According to DFT (r2SCAN), the lanthanum indium germanide La3In2Ge in #164 has a density of states within about 0.2 eV of the Fermi energy of 0.484 states/eV per atom, an intraband plasma frequency ω_p (isotropic average) of 3.001 eV, an unscreened plasma energy in the basal plane of 2.899 eV, a c-axis Drude plasma frequency of 3.193 eV, a direction-averaged ρλ of 28.44 10⁻¹⁶ Ω m² and a resistivity–mean free path product in the basal plane of 29.16 10⁻¹⁶ Ω m².